Simulation summary

Formula & Space group & System & Theory & Result \\
\hline
NbCu2Al & P63/mmc & - & DFT (LDA) & density of states within about 0.2 eV of the Fermi level 0.324 states/eV per atom \\
MoB2 & I41/amd & - & vdW-DF3-opt2 & density of states within about 0.2 eV of the Fermi level 0.438 states/eV per atom \\
Zr3CuZn2 & P4/mmm & lattice fixed to that of Ti3CuZn2 & r²SCAN+rVV10 & density of states within about 0.2 eV of the Fermi level 0.711 states/eV per atom \\
WMoPt4 & P4/mmm & - & DFT-PBEsol & density of states within about 0.2 eV of the Fermi level 0.701 states/eV per atom; shear modulus (Hill average) 126.3 GPa; Young's modulus (Hill average) 330.8 GPa; elastic constant C11 527.0 GPa; elastic constant C12 131.7 GPa; elastic constant C13 212.6 GPa \\